Ga2Al5As2Sb5 in R3m, rhombohedral, neutral As on the Ga site (As_Ga) (next to 4 Sb), 42-atom cell, chemical potentials of the pure elements by PET-OMat-S (machine-learned potential) → defect formation energy 1.38 eV
Hf3Zr2C5 in I4/mmm, neutral H interstitial, 50-atom cell, from the pure elements by SG4 (remark: doubtful: it includes the strain energy of another functional's geometry) → defect formation energy 0.54 eV
Sc3InAl2N6 in P-3m1, neutral Al vacancy, 48-atom cell, from the pure elements by PBEsol (remark: doubtful) → defect formation energy 7.91 eV
HgZn7SeTe7 in Pm, monoclinic, neutral Zn vacancy (V_Zn) (site 2 of 7), 32-atom cell, chemical potentials of the pure elements by LDA → defect formation energy 2.00 eV
Rh7In in Fm-3m, cubic, neutral Rh vacancy (V_Rh) (next to 12 Rh), 32-atom supercell, In-rich conditions by PBEsol → defect formation energy 2.61 eV
La8Si5As in I-4, neutral Xe interstitial, 28-atom cell, from the pure elements by r2SCAN+SOC (remark: doubtful: it includes the strain energy of another functional's geometry) → defect formation energy 4.06 eV
YGa2Sb in P4/mmm, tetragonal, neutral Y on the Sb site (Y_Sb), 32-atom cell, chemical potentials of the pure elements by r2SCAN+D3(BJ)+SOC (remark: doubtful: it includes the strain energy of another functional's geometry) → defect formation energy 0.39 eV
ordered In0.5Al0.5Sb in P-4m2, tetragonal, neutral In vacancy (V_In), 32-atom cell, chemical potentials of the pure elements by PBEsol → defect formation energy 2.16 eV
Rh2CoAl3 in P4/mmm, neutral Rh-on-Co antisite, 24-atom cell, from the pure elements by PBEsol → defect formation energy -0.86 eV
AgInGa2 in P4/mmm, tetragonal, neutral In on the Ag site (In_Ag), 32-atom cell, chemical potentials of the pure elements by LDA (remark: doubtful: it includes the strain energy of another functional's geometry) → defect formation energy 0.06 eV
AcZn2VN4 in I-42m, tetragonal, neutral N vacancy (Vac_N), 32-atom cell, chemical potentials of the pure elements by HSE06 (remark: doubtful: it includes the strain energy of another functional's geometry) → defect formation energy 2.42 eV
TlIn4I5 in Immm, orthorhombic, neutral interstitial Cu atom (Cu_i), 30-atom cell, chemical potentials of the pure elements by vdW-DF-C09 (remark: doubtful: it includes the strain energy of another functional's geometry) → defect formation energy 2.22 eV
zinc indium selenide in P-42m, tetragonal, neutral Se vacancy (V_Se), 28-atom cell, chemical potentials of the pure elements by HSE06 (remark: doubtful: it includes the strain energy of another functional's geometry) → defect formation energy 2.26 eV
Cd2ZnS2Se in Cm, monoclinic, neutral Cd on the Zn site (Cd_Zn) (site 1 of 2), 24-atom cell, chemical potentials of the pure elements by rev-vdW-DF2 (remark: doubtful: it includes the strain energy of another functional's geometry) → defect formation energy 0.33 eV
K2YBiS4 in P2/m, neutral Y-on-K antisite (site 2 of 2), 32-atom cell, from the pure elements by PET-OMat-S (machine-learned potential) → defect formation energy 1.29 eV
AgSnF6 in P-1, triclinic, neutral Sn vacancy (V_Sn), 32-atom cell, chemical potentials of the pure elements by LDA (remark: doubtful: it includes the strain energy of another functional's geometry) → defect formation energy 11.25 eV
Al5Ge in Cmmm, orthorhombic, neutral Al on the Ge site (Al_Ge), 36-atom supercell, Ge-rich conditions by r2SCAN → defect formation energy -0.77 eV
SrPtGa6 in P4/mmm, neutral Ga vacancy (9-fold site), 32-atom cell, from the pure elements by r2SCAN+D3(BJ)+SOC (remark: doubtful: it includes the strain energy of another functional's geometry) → defect formation energy 1.53 eV
Pt2NiCu5 in Pbam, orthorhombic, neutral Cu on the Ni site (Cu_Ni), 32-atom cell, chemical potentials of the pure elements by SOGGA (remark: doubtful: it includes the strain energy of another functional's geometry) → defect formation energy -0.24 eV
Zr4Co7Ge3Si3 in R3m, neutral Co vacancy (6-fold site), 34-atom cell, from the pure elements by LDA (remark: doubtful: it includes the strain energy of another functional's geometry) → defect formation energy 2.53 eV
Ga3AlP2As2 in Pm, neutral Li interstitial, 32-atom cell, from the pure elements by PBEsol → defect formation energy 0.47 eV
Nb3CN2 in Cmc21, neutral Nb vacancy (next to 1 C and 5 N), 24-atom cell, from the pure elements by vdW-DF3-opt1 (remark: doubtful: it includes the strain energy of another functional's geometry) → defect formation energy 3.36 eV
NaBe4As3 in P4/mmm, tetragonal, neutral interstitial H atom (H_i), 64-atom cell, chemical potentials of the pure elements by r2SCAN+D3(BJ) (remark: doubtful: it includes the strain energy of another functional's geometry) → defect formation energy 2.34 eV
YRuAl11 in P-1, triclinic, neutral Al vacancy (V_Al) (next to 8 Al and 2 Ru), 26-atom cell, chemical potentials of the pure elements by HSE06 (remark: doubtful: it includes the strain energy of another functional's geometry) → defect formation energy 0.33 eV